{"compound": "adsorbate-free TiN(100) versus a-Si3N4 with coverages of 4.3 NH2 nm⁻² and 4.3 NH nm⁻²", "system": "initial uptake of RuO4 after the inhibitor pyridine (100 Pa; a full layer wherever it stays), under 10 Pa of precursor", "method": "transition-state theory on rev-vdW-DF2//r2SCAN+rVV10 (no better than guessing on published processes)", "remark": "this method missed its lab check on sticking probabilities; first steps on ideal surfaces, not a film's selectivity; one patch of a glass that a learned potential made; the slab has a lower form; this approach missed its lab check on selectivity; uptake on TiN(100) may be too high", "log10 of the uptake rate on TiN(100) over that on Si3N4 (150 °C)": 9.5, "log10 of the uptake rate on TiN(100) over that on Si3N4 (250 °C)": 9.0}